Formula	Symmetry	Case	Functional	Typical nearest-neighbor distance d(Mo–Mo) [Å]	Typical nearest-neighbor distance from Mo to Zr [Å]	Typical nearest-neighbor distance from Mo to N [Å]	Typical nearest-neighbor distance d(Zr–Zr) [Å]	Typical nearest-neighbor distance from Zr to N [Å]	Typical nearest-neighbor distance d(N–N) [Å]
ZrN	Fm-3m	randomly placed Mo atoms on Zr sites, 12.0 per 100 lattice sites, or 24% of the Zr sites	PBEsol	2.99	2.96	2.17	3.11	2.20	3.08